DFT results

| compound | space group | method | remark | E_form [eV atom⁻¹] |
|---|---|---|---|---|
| Rb3KGe2I8 | Amm2, no. 38 | PBEsol+D3 | doubtful: it includes the strain energy of another functional's geometry | -1.51 |
| In3Pd2Ca2 | C2/m, no. 12 | PET-OMat-S (machine-learned potential) | - | -0.63 |